Computed values

crystal; case; functional; remark; change in adsorption energy relative to the clean surface (positive = weaker binding) [eV]
CH2 adsorbed on ethylbenzene-precovered Mo(110) (1.7 PhEt/nm²); 1.75 nm² cell, PhEt: ethylbenzene; RPBE//rev-vdW-DF2; "the same calculation in rev-vdW-DF2 missed its lab check on clean surfaces; the search may have missed a lower arrangement of the layer; the clean surface's cell may differ in width"; 0.10
RuCl2(CO)3 adsorbed on Ru(0001) already carrying 15.7 Zn adatoms per square nanometre; A = 1.02 nm²; r²SCAN+rVV10//rev-vdW-DF2; "the same calculation in rev-vdW-DF2 missed its lab check on clean surfaces; it may split as it lands; an adsorbed state may be short-lived"; 2.71